Calculated properties

Formula, Symmetry, Case, Functional, Result, lab value
ZrSnO4, P2/c, temperature: 300, r²SCAN+rVV10, lattice contribution to the c-axis thermal conductivity at 300 K from Boltzmann transport theory at the r2SCAN level 12.94 W/mK; increase in lattice thermal conductivity on isotopic purification at 300 K (dispersion-corrected r2SCAN) 1.53 %, -
Zn2GeS4, "I-4, No. 82", temperature: 300, r2SCAN, lattice contribution to the c-axis thermal conductivity at 300 K from Boltzmann transport theory at the r2SCAN level 10.39 W/mK, -
SrZn2O3, "Cmc2_1, No. 36", temperature: 300, r2SCAN, lattice contribution to the c-axis thermal conductivity at 300 K from Boltzmann transport theory at the r2SCAN level 5.22 W/mK, -
RbCuHfSe3, "Cmcm, No. 63", temperature: 300, r2SCAN, lattice contribution to the c-axis thermal conductivity at 300 K from Boltzmann transport theory at the r2SCAN level 1.88 W/mK, -
Lu2ZrO5, "C2/c, No. 15", temperature: 300, r2SCAN, lattice contribution to the c-axis thermal conductivity at 300 K from Boltzmann transport theory at the r2SCAN level 5.39 W/mK, -
BiSbTe3, "P2_1/m, No. 11", temperature: 300, r²SCAN+rVV10, lattice contribution to the c-axis thermal conductivity at 300 K from Boltzmann transport theory at the r2SCAN level 0.65 W/mK, "BiSbTe3 (R-3m): thermal conductivity 1 W/(m K) (lattice part, p-type)"
InAsSe, "Pbam, No. 55", "temperature: 300, grain: 20", r²SCAN+rVV10, lattice contribution to the c-axis thermal conductivity at 300 K from Boltzmann transport theory at the r2SCAN level 10.64 W/mK, -
MgCd2Te3, "Imm2, No. 44", temperature: 300, r²SCAN+rVV10, lattice contribution to the c-axis thermal conductivity at 300 K from Boltzmann transport theory at the r2SCAN level 4.31 W/mK, -
CuBe2GaSe4, "I-4, No. 82", temperature: 300, r2SCAN, lattice contribution to the c-axis thermal conductivity at 300 K from Boltzmann transport theory at the r2SCAN level 14.28 W/mK, -
Mg2Ge2AsP3, C2, temperature: 300, r2SCAN, lattice contribution to the c-axis thermal conductivity at 300 K from Boltzmann transport theory at the r2SCAN level 17.61 W/mK, -
orthorhombic BeSiN2, Pna21, temperature: 300, r2SCAN, lattice contribution to the c-axis thermal conductivity at 300 K from Boltzmann transport theory at the r2SCAN level 147.95 W/mK, -
Mg2GeSiN4, "Pc, No. 7", temperature: 300, r2SCAN, lattice contribution to the c-axis thermal conductivity at 300 K from Boltzmann transport theory at the r2SCAN level 57.25 W/mK; lattice thermal conductivity enhancement on isotopic purification at 300 K (r2SCAN) 7.1 %, -